## Pd$_{2}$Mo (Cmcm)
vdW-DF3-opt1 results
theoretical electronic band gap: 0.00 eV

## Ba3Ta2TiO9 (P-3m1), neutral Ti-on-Ta antisite, 45-atom cell
DFT (r2SCAN) results
mean outward relaxation of the nearest neighbours around the defect: 0.022 Å
largest atomic shift in the host crystal: 0.047 Å

## PdK$_{2}$F$_{3}$Br (Amm2), (010) slab, 19.8 Å film
hybrid DFT (HSE06) results
mean nearest-neighbour (NN) spacing: 2.244 Å
slab thickness between the outermost nuclei: 18.86 Å
minimum nearest-neighbour distance: 1.952 Å

## alpha-iron disilicide, Re incorporated on the Fe sublattice (Re$_{\mathrm{Fe}}$), 1 in 8
DFT (r2SCAN) results
substitutional energy: 0.47 eV

## 21R-carborundum (R3m), In incorporated on the Si sublattice (In$_{\mathrm{Si}}$) (site 5 of 7), 14.3% In
DFT (LDA) results
remark: doubtful
net spin magnetic moment per cell: 0.210 Bohr magnetons
maximum spin magnetic moment on a single atom: 0.099 Bohr magnetons

## NiPt$_{2}$ (I4$_{1}$/amd)
r²SCAN+rVV10 results
enthalpy of formation: -0.08 eV atom⁻¹

## MoNbC$_{2}$ (P$\bar{6}$2m)
WC results
electronic density of states near the Fermi level (within about 0.4 eV): 0.566 states/eV per atom
mixing energy relative to MoC and NbC in the P$\bar{6}$m2 structure: 9.377 meV atom⁻¹

## Mo$_{3}$W$_{2}$S$_{2}$Se$_{8}$, Bi incorporated on the Mo sublattice (Bi$_{\mathrm{Mo}}$) (site 3 of 3) in a sheet, 1 in 6
DFT (PBEsol) results
work function Φ: 4.93 eV

## Ag$_{8}$TiZr (C2/m)
LDA (VWN) results
electronic density of states near the Fermi level (within about 0.4 eV): 0.513 states/eV per atom

## Sc$_{2}$AsSb (P4/mmm)
HISS results
cell volume per atom: 22.9 Å3/atom

## La$_{4}$SrBa$_{2}$O$_{9}$ (R3)
WC results
remark: doubtful: it includes the strain energy of another functional's geometry
mixing energy relative to Ba$_{3}$La$_{4}$O$_{9}$ and Sr$_{3}$La$_{4}$O$_{9}$ in the R3 structure: -0.969 meV atom⁻¹

## Y6Zn3Si2Ge (C2/m)
r²SCAN+D3(BJ) results
enthalpy of formation: -0.57 eV atom⁻¹